DFT-r2SCAN run on CsPSTh (Pnma) finished: theoretical direct band gap = 1.93 eV
DFT-r2SCAN run on K4Ta6O17 (potassium tantalum oxide) (Cmmm) finished: calculated density = 7.08 g/cm^3, cohesion energy = 6.63 eV per atom
DFT-r2SCAN run on TbOsGa3 (Pm-3m) finished: formation energy from the elements = -0.55 eV per atom
DFT-PBE run on Zr-Ti-Zn compound Zr2TiZn (Fm-3m) finished: formation energy from the elements = -0.03 eV per atom
r2SCAN+rVV10 run on RaSr2I6 (radium strontium iodide) (P-31m) finished: formation energy from the elements = -1.92 eV per atom
DFT-HSE06 run on KAgZnF4 (potassium silver zinc fluoride) (I4mm) finished: theoretical band gap E_g = 4.31 eV
DFT-HSE06 run on Ba2CdSb2 (barium cadmium antimonide) (Ibam) finished: theoretical direct band gap = 0.97 eV
DFT-r2SCAN run on W3MoO8 (tungsten molybdenum oxide) (P2) finished: net spin moment = 0.00 μB/atom
DFT-r2SCAN run on MnN2 (manganese nitride) (C222) finished: spin polarisation of the current along its most favourable direction = 0.0 %, largest altermagnetic band splitting = 0.00 eV, average AM spin splitting = 0.000 eV, altermagnetic (AM) stabilisation energy ΔE = min(E_non-AM) − min(E_AM) = -14.6 meV per magnetic atom
DFT-r2SCAN run on K2Cr4O13 (C2) finished: calculated density = 2.45 g/cm^3, energy above the lowest-energy combination of other phases = 44 meV/atom, cohesion energy = 4.61 eV per atom; vs expt.: K2Cr4O13 (Pc): density 2.66 g/cm³ (X-ray density, X-ray diffraction)
DFT-r2SCAN run on NaCuMnTe2 (sodium copper manganese telluride) (P3m1) finished: calculated density = 5.18 g/cm^3, cohesion energy = 3.16 eV per atom
DFT-r2SCAN run on C3K2O7 (C2) finished: average volume per atom = 15.1 Å^3/atom